When the gas-phase protolysis SiHI2NH2 + NH3 → SiI2(NH2)2 + H2 is calculated with ωB97X-D3(BJ), the ΔS‡(298 K, 1 bar) relative to separated reactants on the singlet surface is -166.0 J/(mol K) and the ZPVE term in the enthalpy barrier for the singlet channel with respect to infinitely separated reactants is -1.1 kJ mol⁻¹. We ran binary-encounter-Bethe (BEB) theory on G0W0 levels//ωB97X-D3(BJ) on gaseous HfF4(NH3) (name: amminetetrafluorohafnium) (remark: not checked against measurements) and found that its maximum total ionisation cross section by electron impact is 11.4 Å² and its electron impact energy at maximum σ_ion is 106 eV.